Calculated properties

Within r2SCAN+rVV10, LaSc5Rh4 (P4/mmm) is found to have a bulk modulus of 94 GPa. Within the study of adsorption in HSE06+D4 (starting from r2SCAN's structures), a (100)-oriented surface of MoRu4Al3 (P4/mmm) is found to have an adsorption energy of H by HSE06+D4 of -1.00 eV, an adsorption energy of CO by HSE06+D4 of -2.54 eV and an adsorption energy of H less that of CO by HSE06+D4 of 1.53 eV. Na2PdF5 (C2/c) was studied in r2SCAN+rVV10, where its bulk modulus equals 48 GPa. Sr8Hf7VN16 (C2/m) was studied in PBEsol, where its shear modulus equals 121 GPa and its Young's modulus equals 292 GPa. Within r²SCAN, the (10-10) surface of LiPt3B (P-62m) is found to have a work function of 4.7 eV. Within r²SCAN, a (310)-oriented surface of Hf4CN (I41md) is found to have a surface energy of 2.3 J/m2. Within HSE06, ZnMnSi2O6 (C2/c) is found to have a calculated band gap of 4.0 eV. Within r²SCAN, SrY15Pt16P16 (Fmm2) is found to have a volume of 19 Å³/atom. Within r2SCAN+rVV10, AgZnInSe3 (I-42d) is found to have a net moment of 0.0 μB/atom. Mg3In2Se6 (Cc) was studied in HSE06, where its calculated band gap equals 2.4 eV. ZrReSi (P-62m) was studied in r²SCAN, where its volume equals 16 Å³/atom. Within r²SCAN, Y2Ge3O9 (P63/m) is found to have an energy of formation of -2.5 eV/atom. O1-nickel dioxide (P-3m1) was studied in r2SCAN+U, where its density equals 4.89 g/cm³. Sc3SnTe2 (Immm) was studied in r2SCAN+rVV10, where its volume equals 25 Å³/atom. Within r²SCAN, a neutral Al vacancy defect in aluminum nitride (AlN) (in the aluminum-rich limit) is found to have a defect formation energy of 9.6 eV. Within r²SCAN, MnRh4Ge2 (R-3m) is found to have an energy of formation of -0.5 eV/atom.